Computed values

| formula | system | theory | remark | q(EF = E_VBM), Si [e] | thermodynamically stable charge state for EF at the Si CBM [e] |
|---|---|---|---|---|---|
| missing O atom near the interface of an Al2O3 film on Si(001) | d = 1.4 Å into a-Al2O3 from interface #1, Si(001) (upper face)/Al2O3, site CN = 2 (Al) + 1 (Si) | HISS | one site in one model; shallow levels aren't counted; a nearby site is lower; a lower state of another sort isn't counted; a lower structure may be missing | 2 | 0.00 |
| H interstitial near the interfaces of ZrO2 on SiO2 on Si(001) | 6.5 Å deep in the Si from interface 1, upper Si(001) surface facing SiO2, bonds to 2 Si at charge +1 vs. 1 Si at charge -1 | TASK | one site in one model; shallow levels aren't counted; its depth differs with its charge | 1 | -1 |